Simulation summary

[r²SCAN with spin–orbit coupling] sulphur trioxide (space group Ama2, No. 40): valence-band spin splitting = 1 meV, conduction-band spin splitting Δc = 0.00 meV
[r²SCAN with spin–orbit coupling] Ag₅IF₄ (space group C2/m, No. 12): valence-band spin splitting = 0.00 meV, valence-band spin-splitting coefficient α = 0.00 eV Å, conduction-band spin splitting Δc = 0.00 meV, CB spin-splitting coefficient α = 0.00 eV Å
[r²SCAN with spin–orbit coupling] Sn₂Cs₂Se₂S (space group C2/m, No. 12): valence-band spin splitting = 0.00 meV, valence-band spin-splitting coefficient α = 0.00 eV Å, conduction-band spin splitting Δc = 0.00 meV, CB spin-splitting coefficient α = 0.00 eV Å
[r²SCAN with spin–orbit coupling] InBa₂F₇ (space group P2₁/c, No. 14): valence-band spin splitting = 0.00 meV, valence-band spin-splitting coefficient α = 0.00 eV Å, conduction-band spin splitting Δc = 0.00 meV, CB spin-splitting coefficient α = 0.00 eV Å
[r²SCAN with spin–orbit coupling] Tl3Sn2TaS6 (space group C2/m): valence-band spin splitting = 0.00 meV, valence-band spin-splitting coefficient α = 0.00 eV Å, conduction-band spin splitting Δc = 0.00 meV, CB spin-splitting coefficient α = 0.00 eV Å
[r²SCAN with spin–orbit coupling] PbNa₂TeO₆ (space group Pnn2, No. 34): valence-band spin splitting = 3 meV, conduction-band spin splitting Δc = 0.00 meV
[r²SCAN with spin–orbit coupling] (NH₃)₂·H₂O (space group P2₁/c, No. 14): valence-band spin splitting = 0.00 meV, valence-band spin-splitting coefficient α = 0.00 eV Å, conduction-band spin splitting Δc = 0.00 meV, CB spin-splitting coefficient α = 0.00 eV Å
[r²SCAN with spin–orbit coupling] CaCO3·H2O (space group P31): valence-band spin splitting = 0.00 meV, conduction-band spin splitting Δc = 0.00 meV
[r²SCAN with spin–orbit coupling] RbAg2Zn2Br7 (space group R32): valence-band spin splitting = 0.00 meV, conduction-band spin splitting Δc = 0.00 meV
[r²SCAN with spin–orbit coupling] NaBC (space group P-6m2): valence-band spin splitting = 0.00 meV, conduction-band spin splitting Δc = 6 meV
[r²SCAN with spin–orbit coupling] HfNb(PO4)3 (space group R3c): valence-band spin splitting = 0.00 meV, conduction-band spin splitting Δc = 0.00 meV
[r²SCAN with spin–orbit coupling] Li5(PO4)F2 (space group Amm2): valence-band spin splitting = 0.00 meV, conduction-band spin splitting Δc = 0.00 meV